Calculated properties

HSE06+D3 run on S in P3221, +1.5% uniaxial strain along [0001] finished: strain averaged over the two transverse directions = -0.242 %
DFT-r2SCAN run on Pd3Te8 in R-3, #148, at 2 GPa finished: volume change = -2.785 %